First-principles data

## NaBS$_{2}$ [Pmc2$_{1}$]
rev-vdW-DF2 results
remark: doubtful
m$_{h}$* (harmonic average over directions): 0.661 m₀

## SnSi$_{2}$Ge$_{3}$ [I-4m2]
DFT (LDA) results
remark: doubtful: the gap is so narrow that the bands may be inverted
m$_{h}$* (harmonic average over directions): 0.079 m₀

## Sc2Sn2O7 [Fd-3m]
DFT-PBE results
m$_{h}$* (harmonic average over directions): 1.047 m₀

## Ge3Si3N8 [C2], +2.4% uniaxial strain along [001], other dimensions held
DFT (LDA) results
remark: doubtful
m$_{h}$* (harmonic average over directions): 1.323 m₀

## GeSi$_{5}$N$_{8}$ [Pm], +3% (001) biaxial strain
GFN1-xTB (tight binding) results
m$_{h}$* (harmonic average over directions): 1.804 m₀
energy difference ΔE with respect to the unstrained lattice: 20.09 meV atom⁻¹
average in-plane stress (tensile positive): 9.034 GPa

## GeHfO$_{4}$ [Cmmm]
DFT-PBE results
m$_{h}$* (harmonic average over directions): 1.718 m₀
modulus of rigidity (Hill average): 110.2 GPa
VRH Young's modulus: 281.0 GPa
ν$_{VRH}$: 0.275
polycrystalline longitudinal elastic wave velocity v$_{l}$: 6.768 km s⁻¹

## WMoTe4 [P-6m2]
PBEsol+D3(BJ) results
m$_{h}$* (harmonic average over directions): 5.597 m₀
modulus of rigidity (Hill average): 54.51 GPa
VRH Young's modulus: 127.8 GPa
C11: 161.4 GPa
C12: 30.79 GPa

## W4SeTe7 [P3m1], -3% uniaxial strain along [1-100]
revTPSS results
m$_{h}$* (harmonic average over directions): 0.635 m₀

## Ca2BiTaO6 [Pmm2]
DFT-PBEsol results
remark: doubtful
m$_{h}$* (harmonic average over directions): 1.214 m₀

## Ag$_{3}$AsO$_{3}$ [R3c], (0001)-plane biaxial strain: +2%, cell clamped out of plane
DFT-PBEsol results
m$_{h}$* (harmonic average over directions): 1.155 m₀
energy difference ΔE with respect to the unstrained lattice: 5.235 meV atom⁻¹
average in-plane stress (tensile positive): 3.107 GPa

## PbSc4Te7 [P-3m1]
rev-vdW-DF2 results
m$_{h}$* (harmonic average over directions): 0.434 m₀

## Al$_{2}$Ga$_{2}$SiO$_{8}$ [C2/m]
DFT-PBE results
remark: doubtful
m$_{h}$* (harmonic average over directions): 3.640 m₀